First-principles data

1. C6H6MnN4S2 [P21/c]: r²SCAN+rVV10 layer thickness between outermost nuclei 9.85 Å, layer spacing in the crystal 8.14 Å, shortest contact between layers 2.70 Å
2. LiCrBr4 [P2/m, monoclinic]: r²SCAN+U+rVV10 layer thickness between outermost nuclei 2.91 Å, layer spacing in the crystal 6.07 Å, shortest contact between layers 3.76 Å
3. AuNb2S4 [P3m1, trigonal]: r²SCAN+rVV10 layer thickness between outermost nuclei 10.28 Å, layer strain when freed 0.0 %, layer spacing in the crystal 13.31 Å, shortest contact between layers 3.58 Å
4. titanium ditelluride (TiTe2) [R-3m, rhombohedral]: r²SCAN+rVV10 layer thickness between outermost nuclei 3.42 Å, layer strain when freed 0.0 %, layer spacing in the crystal 6.90 Å, shortest contact between layers 4.10 Å